Simulation summary

Formula & Case & Functional & Remark & net Al GPC at 100 °C [atoms/nm²] & net Ni GPC at 100 °C [atoms/nm²] & net Al GPC at 300 °C [atoms/nm²] & net Ni GPC at 300 °C [atoms/nm²] \\
\hline
ABC-type thermal ALD of Ni2Al3 (A = Ni(acac)2, B = Al(CH3)2Cl, C = H2) on Ni2Al3(10-11) with Al termination & doses: 10 Pa for 2 s then 100 Pa for 10 s then 100 Pa for 10 s, with 5 s purges, acac: acetylacetonate & a mean-field microkinetic model on optB88-vdW//rev-vdW-DF2 (worse than guessing on published processes) & this model missed its lab check; the precursor already loosens a ligand as it lands; the model has no sink for the precursor's carbon, so any that stays limits growth; saturation is unsure, as dense layers rebuild the surface; no growth of Ni2Al3, with solid Al2O3 favoured; that may be false, as this functional puts deposition too far uphill & 0.00 & 0.00 & 0.41 & 0.00 \\